{"compound": "bond-breaking step BH3* → BH2* + H* on fluorine-precovered molybdenum (110), 10.7 F nm⁻²", "system": "surface cell area 1.12 nm²", "method": "harmonic transition-state theory on r²SCAN+rVV10//rev-vdW-DF2", "remark": "the same calculation in rev-vdW-DF2 missed its lab check on clean surfaces' barriers; the layer has a lower arrangement that the search missed; the layer rearranges into a higher form than its reference, and a lower one may exist; any barrier to entering the layer is left out", "decadic logarithm of the reactive sticking coefficient at 300 °C in the absence of blocking by the layer": 0.0}